Calculated properties

formula  symmetry  method  result
Hf2NbIn  P4/mmm  r²SCAN  position of the reflectivity dip 520 nm; dip reflectivity R_dip 45 %
trigonal Cr₂Al₄O₉  P3̄c1  r2SCAN+U  occupation n_3p per Al atom 0.7; mean energy of the filled aluminum 3p states measured from the valence band edge -4.71 eV; occupation n_3d per Cr atom 4.1; mean energy of the filled chromium 3d states measured from the valence band edge -1.98 eV; occupation n_2p per O atom 5.1; mean energy of the filled oxygen 2p states measured from the valence band edge -3.49 eV
Sn2GeBr6  P-3m1  r2SCAN+rVV10  Bader volume averaged over Sn sites 23.0 Å³; Bader volume averaged over Ge sites 18.5 Å³; Bader volume averaged over Br sites 37.3 Å³
cubic RhNbTaTi  F4̄3m  r²SCAN  calculated band gap 0.00 eV
Rb4GeO4  P21/c  r²SCAN  elastic tensor component C46 0.1 GPa
tetragonal WAlSr₂O₆  I4/mmm  r2SCAN+U  n-type DOS effective mass 2.5 mₑ; effective DOS N_c (T = 300 K) 9.9e+19 cm^-3; ΔE to next CB (same spin) 0.07 eV; hole effective mass 2.9 mₑ; valence band DOS mass 4.7 mₑ; valence band effective density of states N_v at room temperature 2.5e+20 cm^-3
YScInAl  F-43m  r²SCAN  minimum Sc–In interatomic distance 3.10 angstrom; minimum Y–Al interatomic distance 3.10 angstrom; minimum Y–In interatomic distance 3.10 angstrom
monoclinic CoLaBaO₄  Cm  r2SCAN+U  CIELAB lightness L* 43; color coordinate a* -2; b* value 1; CIELAB chroma C* 3
δ1-MoN  -  r²SCAN  maximum ρλ over the transport axes 6.10 ×10⁻¹⁶ Ω m²
orthorhombic Al₂GaCu  Cmcm  r²SCAN  average QTAIM charge of Cu -2.08 e; average QTAIM charge of Ga 0.03 e; average QTAIM charge of Al 1.03 e
rhombohedral PuNa₂RbI₆  R3  r2SCAN+rVV10  cell volume per atom 42.2 Å3/atom
tetragonal Al₂CuIr₂Ti₂Mg  P4̄m2  r²SCAN  N_3d(E_F) of Ti in states/(eV·Ti atom) 1.01; N_5d(E_F) of Ir in states/(eV·Ir atom) 0.32; N_3d(E_F) of Cu in states/(eV·Cu atom) 0.36; N_3p(E_F) of Al in states/(eV·Al atom) 0.36
tetragonal AlZnRh₁₄  P4/mmm  r²SCAN  cell volume per atom 13.7 Å3/atom
orthorhombic CuBi₂BaS₄  Cmcm  r2SCAN+rVV10  unscreened free-electron (Drude) plasma energy 2.36 eV; minimum Drude plasma frequency over polarization directions 0.37 eV; position of the lowest plasmon resonance 1.23 eV; interband absorption edge 0.46 eV; width of the transparency window above the plasmon 0.04 eV; solar absorptance α_s (opaque) 61 %
orthorhombic Pb₃CaS₄  Cmmm  r2SCAN+rVV10  occupation n_6s per Pb atom 1.9; mean energy of the filled lead 6s states measured from the valence band edge -7.48 eV; occupation n_6p per Pb atom 1.5; occupation n_3p per S atom 4.9; mean energy of the filled sulfur 3p states measured from the valence band edge -2.84 eV
monoclinic Zr₆C₃O₂N  C2/m  r²SCAN  O-site V_zz -0.83 ×10²¹ V/m²; electric field gradient asymmetry η at the oxygen nucleus 0.28; O NQCC (absolute value) 0.516 MHz; O NQR frequency ν_NQR (highest line) 0.152 MHz; N-site V_zz -0.82 ×10²¹ V/m²; electric field gradient asymmetry η at the nitrogen nucleus 0.32